crystal	space group	case	functional	computed band-gap energy [eV]
CaMgSb	I4/mmm, #139	-	HSE06 hybrid DFT	0.00
WFe2Al	P4/mmm	(110) surface, 12.1 Å film	BLYP	0.00
AgCu₅(1 1 0) surface	Amm2, #38	thickness t = 6.7 Å	HSE06 hybrid DFT	0.00
Sn₂GeZnO₄	Pm, #6	-	HSE06 hybrid DFT	1.26
Hf₂Rh₂Au(1 0 1) surface	P4/mbm, #127	thickness t = 10.3 Å	optB88-vdW	0.00
Sr₂Pd₂Ag(1 0 0) surface	P4/mbm, #127	thickness t = 18.5 Å	HSE06 hybrid DFT	0.00
Pd₃AuSn₂Sb₆(0001) surface	R3̄, #148	thickness t = 11.3 Å	HSE06 hybrid DFT	0.00
CaInN	-	(100)-oriented slab, ~11 Å thick, indexed on the ordered crystal's axes, outermost In replaced by Tl	SCAN+rVV10	0.00
Mg₆Pd₂Cu(112̄0) surface	P3̄m1, #164	thickness t = 9.1 Å	vdW-DF3-opt2	0.00
Zr₄InSiC₂(112̄0) surface	P6̄m2, #187	thickness t = 8.3 Å	TM	0.00
YPTe	P2₁/m, #11	-	r2SCAN meta-GGA	0.00
Ga₂Si₂O₇(1 1 0) surface	C2/m, #12	thickness t = 9.7 Å	HISS	6.10
Pt3Al	P4/mbm	-	HSE06 hybrid DFT	0.00
Mg₂La₃In(1 1 0) surface	P4/mmm, #123	thickness t = 8.3 Å	HSE06 hybrid DFT	0.00
Fe₂TlS₂(1 0 0) surface	I4/mmm, #139	thickness t = 7.3 Å	r2SCAN meta-GGA	0.00
NiCu2Zn3	P-3m1	-	HSE06 hybrid DFT	0.00